With r2SCAN, we obtain for the (110) surface of Ti2Rh [I4/mmm] (10.7 Å film) a mean distance to the nearest neighbour of 2.600 Å, a distance between the film's outermost nuclei of 8.580 Å and a shortest distance between two atoms of 2.571 Å.